Formula	Symmetry	Method	Shortest bond length from Ti to its first coordination sphere [angstrom]	Longest center-to-vertex distance in the Ti coordination polyhedron [angstrom]
TiTe3 (titanium tritelluride)	P2_1/m	r²SCAN+D3(BJ)	2.814	3.235